{"compound": "LuTaO4", "space_group": "Cmc21", "method": "MS2", "calculated VBM–CBM gap [eV]": 3.71}
{"compound": "AlB3AsSb3", "space_group": "Pmm2", "method": "DFT-PBEsol", "calculated VBM–CBM gap [eV]": 0.51}
{"compound": "hexagonal Mn3Ge", "space_group": "P63/mmc", "system": "+0.8% biaxial strain in the (0001) plane", "method": "PET-OMat-S (machine-learned potential)", "remark": "without LO-TO splitting", "ω_max(Γ) [cm^-1]": 290}
{"compound": "Pt5Rh", "space_group": "P-62m", "method": "PET-OMat-S (machine-learned potential)", "c44 [GPa]": 19.81, "νH": 0.418, "vL (polycrystal) [km/s]": 3.832, "speed of sound (shear waves, polycrystal) [km/s]": 1.440, "Debye characteristic temperature from elastic data [K]": 195.4}
{"compound": "MoNi2", "space_group": "Immm", "system": "same cell size and shape as MoPt2", "method": "DFT (r2SCAN)", "electronic DOS in a window of about ±0.2 eV centered on the Fermi energy [states/eV per atom]": 0.913, "average Fermi velocity [10⁵ m/s]": 3.226}
{"compound": "AgCuZnAl", "space_group": "P4mm", "method": "PET-OMat-S (machine-learned potential)", "remark": "doubtful: it relaxed to a cell whose proportions differ from the given one's by over 8%", "c44 [GPa]": 45.56, "νH": 0.378, "vL (polycrystal) [km/s]": 4.206, "speed of sound (shear waves, polycrystal) [km/s]": 1.865, "Debye characteristic temperature from elastic data [K]": 255.5}
{"compound": "Cs2Na2SeTe", "space_group": "P4mm", "method": "DSH", "calculated VBM–CBM gap [eV]": 3.65}
{"compound": "W2IrNi", "space_group": "P4/mmm", "method": "DFT (LDA)", "cell volume per atom [Å³ per atom]": 13.6}
{"compound": "TlGa3Te4S4", "space_group": "P1", "method": "N12", "ΔHf [eV atom⁻¹]": -0.04}
{"compound": "AuPS2", "space_group": "Pm", "system": "+1% biaxial strain in the (100) plane", "method": "HSE06+D3", "lattice parameter a [angstrom]": 5.451, "b lattice parameter [angstrom]": 3.247, "c-axis length [angstrom]": 5.596, "mass per unit volume [g cm⁻³]": 5.214, "average nearest-neighbor distance [angstrom]": 2.107, "shortest P–neighbor distance in the first coordination shell [angstrom]": 1.995}
{"compound": "In3AlAs4", "space_group": "I-42m", "method": "DFT (LDA)", "cell volume per atom [Å³ per atom]": 26.1}
{"compound": "RuCuZn2", "space_group": "Fm-3m", "method": "WC", "electronic DOS in a window of about ±0.2 eV centered on the Fermi energy [states/eV per atom]": 0.298, "average Fermi velocity [10⁵ m/s]": 6.233}